Computed values

Within r2SCAN+rVV10, tetragonal Ni5 Pd1 V2 (I4/mmm) is found to have a total magnetic moment per atom of 0.28 μ_B/atom.
Mg2Cd3O5 (Imm2) was studied in DFT-LDA, where its ΔE$_{f}$ equals -1.72 eV/atom.
Within PET-OMat-S (machine-learned potential), WMoVC3 (P-6) is found to have a ΔE$_{f}$ of -0.21 eV/atom.
Within PET-OMat-S (machine-learned potential), tetragonal Al1 Ga2 P3 (I$\bar{4}$m2) (+2% isotropic strain within the (001) plane) is found to have a mean atomic volume of 21.3 Å^3/atom.
Within MACE-MPA-0 (machine-learned potential), orthorhombic Au2 Cu1 Ni1 (Pmmm) is found to have a mean atomic volume of 14.8 Å^3/atom.
trigonal Mg1 Te6 Zn5 (P3m1) was studied in DFT (r2SCAN), where its lowest optical phonon frequency at Γ (imaginary shown as negative) equals 24.11 cm⁻¹, its mean high-frequency relative permittivity equals 7.258 and its n$_{∞}$ (orientational average) equals 2.694.
monoclinic Bi1 Lu1 O4 (C2/c) was studied in revPBE0+SOC (remark: doubtful), where its mean atomic volume equals 12.9 Å^3/atom.
tetragonal As2 Cr3 O2 Sr2 (I$\bar{4}$m2) (at 8 GPa) was studied in r2SCAN+rVV10, where its total magnetic moment per atom equals 0.34 μ_B/atom.